Computed values

formula  space group  system  functional  remark  result
diamond cubic silicon  -  Al–B defect pair ($\mathrm{Al_{Si}}$–$\mathrm{B_{Si}}$), in its lowest form at each charge  HSE06  a charge isn't stable at this strain  ε(0/-1) − E$_{VBM}$ at +2% (001) biaxial strain, lowest-energy orientation -0.021 eV
cubic BAs  F-43m  vacancy of B next to interstitial H, in its lowest form at each charge  HSE06  it may have changed its form; not checked against measurements  ε(0/-1) − E$_{VBM}$ at +2% (001) biaxial strain, lowest-energy orientation 0.436 eV
bixbyite In2O3  Ia-3  Sc on In's site, in its lowest form at each charge  HSE06  the supercell may bias an open shell's anisotropy; it may have changed its form; not checked against measurements  ε(+1/0) − E$_{VBM}$ at +2% (001) biaxial strain, lowest-energy orientation 0.249 eV